DFT results

| Crystal | Space group | Method | Result |
|---|---|---|---|
| VRh3 | Pmmn | DFT-r2SCAN | width of the photon-energy range with hyperbolic dispersion 0.00 eV; mean imaginary part of the interband dielectric function from 800 to 2500 nm 67 |
| L21 InPd2Tm | - | DFT-r2SCAN | absorption cross section per unit volume of a small sphere in water from 400 to 700 nm 35 μm²/μm³; absorption cross section per unit volume of a small sphere in water from 700 to 1350 nm 3.3 μm²/μm³ |
| Ca12Ag6Al | Im-3 | DFT-r2SCAN | lightness (L*) 85; colour parameter a* -1; b* value 5; CIELAB chroma C* 5 |
| Pt4NiCo5 | Pmmm, orthorhombic | DFT-r2SCAN | N(EF) 0.65 per eV per atom |